Calculated properties

| Crystal | Space group | Case | Theory | Computed maximum bandgap in the neighbourhood of the Fermi energy [eV] | Computed HOMO-LUMO energy gap ΔE_HL [eV] |
|---|---|---|---|---|---|
| monoclinic HfSnO4 | Cm, No. 8 | neutral V_O (site 2 of 8), 36 atoms per supercell | HSE06@PBE | 3.625 | 0.711 |